{"compound": "Sr2Sb2O2Se3", "space_group": "C2/c", "system": "gap: HSE06, wavelength: 589, thickness: 500", "method": "r²SCAN with spin-orbit coupling, by independent particles and with the shift to HSE06's gap, where absorption reaches 1 per μm", "remark": "by direct transitions alone, 0.06 eV above the indirect gap", "photon energy at which absorption reaches 1 per μm with spin-orbit coupling [eV]": 1.66}
{"compound": "Cs2Ag3I7", "space_group": "Pm", "system": "gap: HSE06, wavelength: 589, thickness: 500", "method": "r²SCAN with spin-orbit coupling, by independent particles and with the shift to HSE06's gap, where absorption reaches 1 per μm", "remark": "by direct transitions alone, 0.17 eV above the indirect gap", "photon energy at which absorption reaches 1 per μm with spin-orbit coupling [eV]": 1.49}
{"compound": "O5Sb4", "space_group": "Imm2", "system": "gap: HSE06, wavelength: 589, thickness: 500", "method": "r²SCAN with spin-orbit coupling, by independent particles and with the shift to HSE06's gap, where absorption reaches 1 per μm", "remark": "by direct transitions alone, 0.09 eV above the indirect gap", "photon energy at which absorption reaches 1 per μm with spin-orbit coupling [eV]": 3.11}
{"compound": "ordered Cs0.5Rb0.5Br3", "space_group": "I422", "system": "gap: HSE06, wavelength: 589, thickness: 500", "method": "r²SCAN with spin-orbit coupling, by independent particles and with the shift to HSE06's gap, where absorption reaches 1 per μm", "photon energy at which absorption reaches 1 per μm with spin-orbit coupling [eV]": 3.06}
{"compound": "guanajuatite (Bi2Se3)", "system": "gap: G0W0, wavelength: 589, thickness: 500", "method": "r²SCAN with spin-orbit coupling, by independent particles and with the shift to G0W0's gap, where absorption reaches 1 per μm", "photon energy at which absorption reaches 1 per μm with spin-orbit coupling [eV]": 1.07}
{"compound": "Bi2ClO4Y", "space_group": "P4/mmm", "system": "gap: HSE06, wavelength: 589, thickness: 500", "method": "PBE with spin-orbit coupling, by independent particles and with the shift to HSE06's gap, where absorption reaches 1 per μm", "remark": "by direct transitions alone, 0.49 eV above the indirect gap", "photon energy at which absorption reaches 1 per μm with spin-orbit coupling [eV]": 2.73}
{"compound": "IRaTe", "space_group": "P4bm", "system": "gap: HSE06, wavelength: 589, thickness: 500", "method": "r²SCAN with spin-orbit coupling, by independent particles and with the shift to HSE06's gap, where absorption reaches 1 per μm", "remark": "by direct transitions alone, 0.06 eV above the indirect gap", "photon energy at which absorption reaches 1 per μm with spin-orbit coupling [eV]": 1.44}
{"compound": "mercury indium selenide HgIn2Se2", "space_group": "P-6m2", "system": "gap: HSE06, wavelength: 589, thickness: 500", "method": "r²SCAN with spin-orbit coupling, by independent particles and with the shift to HSE06's gap, where absorption reaches 1 per μm", "photon energy at which absorption reaches 1 per μm with spin-orbit coupling [eV]": 1.38}
{"compound": "RbH2IBr2", "space_group": "Cm", "system": "gap: HSE06, wavelength: 589, thickness: 500", "method": "PBE with spin-orbit coupling, by independent particles and with the shift to HSE06's gap, where absorption reaches 1 per μm", "photon energy at which absorption reaches 1 per μm with spin-orbit coupling [eV]": 5.35}
{"compound": "CO3Pb", "space_group": "R3m", "system": "gap: HSE06, wavelength: 589, thickness: 500", "method": "PBE with spin-orbit coupling, by independent particles and with the shift to HSE06's gap, where absorption reaches 1 per μm", "remark": "by direct transitions alone, 0.28 eV above the indirect gap", "photon energy at which absorption reaches 1 per μm with spin-orbit coupling [eV]": 4.86}
{"compound": "lead magnesium niobium oxide Pb3MgNb2O9", "space_group": "P-3m1", "system": "gap: HSE06, wavelength: 589, thickness: 500", "method": "PBE with spin-orbit coupling, by independent particles and with the shift to HSE06's gap, where absorption reaches 1 per μm", "photon energy at which absorption reaches 1 per μm with spin-orbit coupling [eV]": 3.34}
{"compound": "LuO8S2Tl", "space_group": "R-3", "system": "gap: HSE06, wavelength: 589, thickness: 500", "method": "PBE with spin-orbit coupling, by independent particles and with the shift to HSE06's gap, where absorption reaches 1 per μm", "remark": "by direct transitions alone, 0.61 eV above the indirect gap", "photon energy at which absorption reaches 1 per μm with spin-orbit coupling [eV]": 6.74}
{"compound": "cubic LiSbZn", "system": "gap: HSE06, wavelength: 2000, thickness: 500", "method": "r²SCAN with spin-orbit coupling, by independent particles and with the shift to HSE06's gap, where absorption reaches 1 per μm", "remark": "by direct transitions alone, 0.66 eV above the indirect gap", "photon energy at which absorption reaches 1 per μm with spin-orbit coupling [eV]": 1.62}
{"compound": "CClNPbS", "space_group": "P-1", "system": "gap: HSE06, wavelength: 589, thickness: 500", "method": "PBE with spin-orbit coupling, by independent particles and with the shift to HSE06's gap, where absorption reaches 1 per μm", "remark": "by direct transitions alone, 0.07 eV above the indirect gap", "photon energy at which absorption reaches 1 per μm with spin-orbit coupling [eV]": 3.28}
{"compound": "strontium mercury titanium oxide SrHgTi2O6", "space_group": "P42/nmc", "system": "gap: HSE06, wavelength: 589, thickness: 500", "method": "r²SCAN with spin-orbit coupling, by independent particles and with the shift to HSE06's gap, where absorption reaches 1 per μm", "photon energy at which absorption reaches 1 per μm with spin-orbit coupling [eV]": 3.16}
{"compound": "magnesium osmium hydride Mg2OsH6", "space_group": "R-3", "system": "gap: HSE06, wavelength: 532, thickness: 500", "method": "PBE with spin-orbit coupling, by independent particles and with the shift to HSE06's gap, where absorption reaches 1 per μm", "photon energy at which absorption reaches 1 per μm with spin-orbit coupling [eV]": 4.96}
{"compound": "potassium gold sulfide KAuS2", "space_group": "C2/m", "system": "gap: HSE06, wavelength: 589, thickness: 500", "method": "r²SCAN with spin-orbit coupling, by independent particles and with the shift to HSE06's gap, where absorption reaches 1 per μm", "remark": "by direct transitions alone, 0.99 eV above the indirect gap", "photon energy at which absorption reaches 1 per μm with spin-orbit coupling [eV]": 2.53}
{"compound": "F9Hg6PTe4", "space_group": "I4/m", "system": "gap: HSE06, wavelength: 589, thickness: 500", "method": "r²SCAN with spin-orbit coupling, by independent particles and with the shift to HSE06's gap, where absorption reaches 1 per μm", "photon energy at which absorption reaches 1 per μm with spin-orbit coupling [eV]": 3.35}
{"compound": "Al6O12Sr4Te sodalite", "system": "gap: HSE06, wavelength: 589, thickness: 500", "method": "r²SCAN with spin-orbit coupling, by independent particles and with the shift to HSE06's gap, where absorption reaches 1 per μm", "photon energy at which absorption reaches 1 per μm with spin-orbit coupling [eV]": 3.62}